Calculated properties

According to PBE+D3(BJ), ordered Bi2S1.5Te1.5 (space group R3m) has a ΔH_f of -0.36 eV atom⁻¹.